First-principles data

tetragonal MoPdCoNiGe2 (P4mm, no. 99), 1 + 1 superlattice by r2SCAN (remark: doubtful: the average over energy may be far from the value at the Fermi level itself, and can even change the other way) -> near-Fermi-level density of states (DOS, window half-width ≈ 0.4 eV) 0.786 states/eV per atom